Simulation summary

Q: What does GGA-PBEsol give for a Ga-on-Pt substitution (Ga_Pt) in Ir1 La8 Pt2 Ru1 in P2/m (site fraction 1/8)?
A: The a-axis lattice constant is 6.627 Å, the cell parameter along the b axis is 8.514 Å, the unit-cell edge length c is 6.846 Å, the average distance from the dopant site to its 6 nearest neighbors is 3.040 Å and the per-atom volume change ΔV/V0 is -0.262 %.

Q: What does r²SCAN+rVV10 give for Cr substituting for Pt (next to 6 Te) in VPt3Se6Te2 in P-3m1 (1 in 9)?
A: The a-axis lattice constant is 3.709 Å, the unit-cell edge length c is 22.81 Å, the average distance from the dopant site to its 6 nearest neighbors is 2.681 Å and the per-atom volume change ΔV/V0 is 3.269 %.

Q: What does r2SCAN meta-GGA give for a Ge-on-C substitution (Ge_C) in C1 Sc2 in P-3m1 (11.1% Ge substitution)?
A: The a-axis lattice constant is 3.384 Å, the unit-cell edge length c is 5.700 Å, the average distance from the dopant site to its 6 nearest neighbors is 2.558 Å and the per-atom volume change ΔV/V0 is 4.464 %.

Q: What does r2SCAN meta-GGA give for Te substituting for As in Cd2Ge2P3As in C2 (1 in 4)?
A: The a-axis lattice constant is 12.43 Å, the cell parameter along the b axis is 5.826 Å, the unit-cell edge length c is 5.886 Å, the average distance from the dopant site to its 4 nearest neighbors is 2.769 Å and the per-atom volume change ΔV/V0 is 2.601 %.

Q: What does r2SCAN meta-GGA give for Ba1 O6 Rh1 Ta1 in P312?
A: The a-axis lattice constant is 5.275 Å and the unit-cell edge length c is 5.747 Å.

Q: What does r2SCAN meta-GGA give for C5 N3 Zr8 in R-3m?
A: The a-axis lattice constant is 6.599 Å and the unit-cell edge length c is 16.16 Å.

Q: What does r²SCAN+rVV10 give for Ge3Se2Te in P3m1?
A: The a-axis lattice constant is 4.003 Å and the unit-cell edge length c is 10.56 Å.

Q: What does r2SCAN meta-GGA give for N substituting for S (site 2 of 8) in BeCdZn2S4 in Cm (6.25% N)?
A: The a-axis lattice constant is 25.08 Å, the cell parameter along the b axis is 3.720 Å, the unit-cell edge length c is 6.509 Å, the average distance from the dopant site to its 4 nearest neighbors is 1.966 Å and the per-atom volume change ΔV/V0 is -3.661 %.

Task: estimate the r2SCAN meta-GGA result for a Fe-on-Al substitution (Fe_Al) (site 5 of 7) in Al4 W1 in P1 (site fraction 1/24).
Answer: a-axis lattice constant 5.171 Å, cell parameter along the b axis 5.228 Å, unit-cell edge length c 9.163 Å, average distance from the dopant site to its 13 nearest neighbors 2.849 Å and per-atom volume change ΔV/V0 -1.188 %

Q: What does r2SCAN meta-GGA give for C2 N3 Ti8 in C2/m?
A: The a-axis lattice constant is 10.48 Å, the cell parameter along the b axis is 6.044 Å and the unit-cell edge length c is 5.174 Å.

Task: estimate the HSE06 hybrid DFT result for B2 Ba2 Ca1 S6 in C2/m.
Answer: a-axis lattice constant 11.52 Å, cell parameter along the b axis 6.550 Å, unit-cell edge length c 8.068 Å, calculated density 3.295 g/cc, nearest-neighbor distance averaged over all atoms 2.163 Å and β (conventional cell) 118.9 deg

Task: estimate the r2SCAN meta-GGA result for Au2 Co1 Sc3 in P4/mmm.
Answer: a-axis lattice constant 3.276 Å and unit-cell edge length c 10.14 Å